DFT results

DFT-PBEsol gives polar orthorhombic (Pca2_1) ZrO2, Y on 6.25% of cation sites, Gd on 6.25% of cation sites, compensating O vacancies on 3.12% of O sites (fully relaxed, single Zr28Y2Gd2O62 SQS) (remark: not checked against measurements; a more distorted form of the stress-free polar phase is lower) a mean optical permittivity of 5.30.

r2SCAN on r2SCAN+rVV10 geometries predicts that a C atom (bonded to 3 C) of intact adsorbed Pt(MeCp)Me3 on bare Si(100), with buckled dimers (p(2×2)) (coverage 0.85 per nm²) (remark: partly dissociated, with a bond stretched by over 18%; at best metastable, as a reacted form is lower; less sure, as electrons probably drifted into a level that the hole pulls down) has a Bader charge of C (with the core hole, counting its charge) of -1.22 e and an adsorbate's gain of Bader electrons with the core hole (which overstates the charge transfer) of 0.24.

r2SCAN+rVV10 predicts that initially bare Ru(0001), after adsorbing 23.8 F per nm² (0.76 nm² cell) (remark: a rebuilt layer, which a real surface needn't reach) has a number of broken back bonds in the cell of 17.

r2SCAN+rVV10 predicts that the etch step *NH + HCl(g) → Cl (on 1 Ta) + *NH-H (HCl splitting its H-Cl bond; once the site has reacted with 1 HCl) on bare cubic TaN(100), distorted (surface unit cell of 1.54 nm²) (remark: not checked against measurements; the ideal slab's distortion is peculiar to this cell) has an adsorption energy before reaction (negative if bound) of -0.37 eV and a reaction energy (from the separated reactants to the product) of -2.46 eV.